Task: estimate the PBE0-D3(BJ) result for gaseous ZnMe(acac) (acac: acetylacetonato).
Answer: μ 3.01 D, ε_HOMO -6.94 eV, computed energy difference between the LUMO and the HOMO 5.56 eV, zero-point vibrational energy (ZPVE) 388.9 kJ mol⁻¹, S° at T = 298 K 451 J/(mol K) and harmonic frequency of the strongest IR band 1654 1/cm

Task: estimate the rev-vdW-DF2 result for gaseous Ti(C11H19NSi)Cl2 (C11H19NSi has SMILES CC(C)(C)[N-][Si](C)(C)c1ccc[cH-]1) (from the crystal with space group P-1, 2 formula units per primitive cell, an ordered model of a disordered crystal).
Answer: molecular dipole moment 3.77 D, average Ti-Cl bond distance 2.255 Å, average Ti-N bond distance 1.927 Å and average Ti-C bond distance 2.372 Å

Q: What does ωB97M-V without VV10//ωB97X-D3(BJ) give for gaseous Ag(N2) (name: (dinitrogen)silver)?
A: The molecular dipole moment is 0.29 D.

Q: What does PBE0-D3(BJ) give for gaseous [Cu(OAc)]2?
A: The μ is 0.00 D, the ε_HOMO is -6.03 eV, the computed energy difference between the LUMO and the HOMO is 5.44 eV, the zero-point vibrational energy (ZPVE) is 276.3 kJ mol⁻¹, the S° at T = 298 K is 458 J/(mol K) and the harmonic frequency of the strongest IR band is 1630 1/cm.

Q: What does PBE0-D3(BJ) give for gaseous TeMeI?
A: The μ is 1.97 D, the ε_HOMO is -6.08 eV, the computed energy difference between the LUMO and the HOMO is 3.58 eV, the zero-point vibrational energy (ZPVE) is 97.5 kJ mol⁻¹, the S° at T = 298 K is 333 J/(mol K) and the harmonic frequency of the strongest IR band is 838 1/cm.

Task: estimate the ωB97X-D3(BJ) result for gaseous Mo(OH)2I2.
Answer: molecular dipole moment 1.57 D

Q: What does rev-vdW-DF2 give for gaseous Ga(dmap)2(Me) (from the crystal with space group P-1, 2 formula units per primitive cell)?
A: The molecular dipole moment is 0.46 D, the harmonic wavenumber of the lowest-frequency vibrational mode is 33 1/cm, the average Ga-O bond distance is 1.882 Å, the average Ga-C bond distance is 1.977 Å and the average Ga-N bond distance is 2.286 Å.

Q: What does ωB97M-V without VV10//ωB97X-D3(BJ) give for gaseous ZnH(tBu) (name: (tert-butyl)hydridozinc)?
A: The molecular dipole moment is 0.37 D.

Q: What does ωB97X-D3(BJ) give for gaseous Si(OH)3(OCH3)?
A: The molecular dipole moment is 0.38 D.

Q: What does PBE0-D3(BJ) give for gaseous BCl2(NH2)?
A: The μ is 2.74 D, the ε_HOMO is -8.61 eV, the computed energy difference between the LUMO and the HOMO is 8.22 eV, the zero-point vibrational energy (ZPVE) is 89.5 kJ mol⁻¹, the S° at T = 298 K is 294 J/(mol K) and the harmonic frequency of the strongest IR band is 1090 1/cm.

Task: estimate the scalar-relativistic r2SCAN result for the hydrogen–silver neutral-atom pair in isolation (lowest electronic state found, positive when Ag carries the partial positive charge).
Answer: net electric dipole at a pair distance of 1.2 Å 2.13 D and net electric dipole at a pair distance of 1.3 Å 2.30 D

Task: estimate the ωB97M-V without VV10//ωB97X-D3(BJ) result for gaseous XeF4 (name: xenon tetrafluoride).
Answer: molecular dipole moment 0.00 D